Ho(OH)2Cl (P2_1/m, No. 11) by DFT (r2SCAN) → RMS displacement per Cartesian direction of Ho atoms at 0 K 3.2 pm, RMS displacement per Cartesian direction of Ho atoms at 300 K 7.9 pm
Cu2BeSiS4 (I-42m, No. 121) by DFT (r2SCAN) → RMS displacement per Cartesian direction of Cu atoms at 0 K 5.0 pm, RMS displacement per Cartesian direction of Cu atoms at 300 K 10.9 pm
chalcopyrite BeSiP2 by DFT (r2SCAN) → RMS displacement per Cartesian direction of Be atoms at 0 K 6.6 pm, RMS displacement per Cartesian direction of Be atoms at 300 K 8.4 pm, RMS displacement per Cartesian direction of Si atoms at 0 K 4.6 pm, RMS displacement per Cartesian direction of Si atoms at 300 K 7.0 pm, RMS displacement per Cartesian direction of P atoms at 0 K 4.6 pm, RMS displacement per Cartesian direction of P atoms at 300 K 7.0 pm
corundum (Al2O3) by DFT (r2SCAN) → RMS displacement per Cartesian direction of O atoms at 0 K 4.7 pm, RMS displacement per Cartesian direction of O atoms at 300 K 5.6 pm, RMS displacement per Cartesian direction of Al atoms at 0 K 4.1 pm, RMS displacement per Cartesian direction of Al atoms at 300 K 5.3 pm
ordered Mg0.125Zn0.875Se (F-43m, No. 216) by DFT (r2SCAN) → RMS displacement per Cartesian direction of Mg atoms at 0 K 5.9 pm, RMS displacement per Cartesian direction of Mg atoms at 300 K 11.3 pm, RMS displacement per Cartesian direction of Zn atoms at 0 K 4.9 pm, RMS displacement per Cartesian direction of Zn atoms at 300 K 11.2 pm, RMS displacement per Cartesian direction of Se atoms at 0 K 4.2 pm, RMS displacement per Cartesian direction of Se atoms at 300 K 9.6 pm
half-Heusler YNiBi (F-43m, No. 216) by DFT (r2SCAN) → RMS displacement per Cartesian direction of Ni atoms at 0 K 4.5 pm, RMS displacement per Cartesian direction of Ni atoms at 300 K 8.6 pm, RMS displacement per Cartesian direction of Y atoms at 0 K 3.7 pm, RMS displacement per Cartesian direction of Y atoms at 300 K 7.6 pm, RMS displacement per Cartesian direction of Bi atoms at 0 K 3.0 pm, RMS displacement per Cartesian direction of Bi atoms at 300 K 7.2 pm